* orthorhombic Co2 Hf3 Pt2 Si5 (space group Pmm2): SevenNet-0 (machine-learned potential) V/N 16.6 Å³ per atom
* CaLaMn4As4 (space group P4/mmm): SevenNet-0 (machine-learned potential) V/N 18.3 Å³ per atom
* Ti6P3Se4S2 (space group C2/m): r2SCAN+D3(BJ) V/N 18.5 Å³ per atom
* tetragonal Br2 Cl4 Cs1 Mn1 Rb1 (space group I-4m2): HSE06 V/N 31.7 Å³ per atom
* InAl6P7 (space group R3m): HSE06 V/N 21.2 Å³ per atom
* monoclinic ordered K<sub>1.5</sub>Na<sub>0.5</sub>AuAs (space group Pm), 4 GPa: HSE06 V/N 25.1 Å³ per atom
* trigonal Ge6 S1 Se3 Te2 (space group P3m1): HSE06 V/N 24.1 Å³ per atom
* cubic Ge1 Mg2 Se4 (space group Fd-3m): PBEsol V/N 22.8 Å³ per atom
* monoclinic Cr5 Cs1 Se8 (space group C2/m), 0.5 GPa: PET-OMat-S (machine-learned potential) V/N 22.4 Å³ per atom
* monoclinic Br3 Se1 (space group Cm), 3 GPa: PET-OMat-S+D3(BJ) (machine-learned potential) V/N 26.6 Å³ per atom
* monoclinic O7 Pb1 Ti2 Zr1 (space group P2<sub>1</sub>/m): PBEsol V/N 12.9 Å³ per atom
* orthorhombic ordered Zr<sub>0.5</sub>Ti<sub>2.5</sub>S<sub>4</sub> (space group Cmmm), ε_[001] = +1.5%, uniaxial: GFN1-xTB (tight binding) V/N 17.3 Å³ per atom
* AcCuF6 (space group R-3m): PBEsol (remark: not the ground state) V/N 12.5 Å³ per atom
* trigonal Se6 Ta1 Ti1 Zr1 (space group P3m1), +3% biaxial strain parallel to (0001): r2SCAN+rVV10 V/N 24.2 Å³ per atom
* NiCu4Al2 (space group R-3m): SevenNet-l3i5 (machine-learned potential) V/N 12.6 Å³ per atom
* tetragonal Hf3 Nb1 O8 (space group P-4m2), -0.75% biaxial strain parallel to (001): PET-OMat-S (machine-learned potential) V/N 11.0 Å³ per atom